With HSE06 on r2SCAN geometries, we obtain for an In atom (neighbours O at 2.05, 2.12, 2.23 and 2.26 Å; nearest metal Ga at 3.11 Å; 2.0 Å from the defect) with the most spin in its sphere at an O vacancy with one H 3.9 Å away (charge 0; as H on metal; the missing O was bonded to 1 In, 2 Ga and 1 Zn; the metals nearest to the vacant site are In at 2.0 Å, Zn at 2.3 Å, Zn at 2.4 Å, In at 2.6 Å and Zn at 3.5 Å) in low-density a-InGaZnO4 (ρ = 5.24 g/cm³) (remark: not checked against measurements; a learned potential made the glass; it may ionize in a larger cell; this method's Ga and In couplings were 30 to 70% too small in two measured radicals; the isotropic part lacks core polarization; this form is never the stable one in HSE06) an isotropic ¹¹⁵In hyperfine coupling of 3565 MHz, a principal ¹¹⁵In hyperfine value (smallest in size) of 3497 MHz, a principal ¹¹⁵In hyperfine value (middle in size) of 3502 MHz and a principal ¹¹⁵In hyperfine value (largest in size) of 3697 MHz.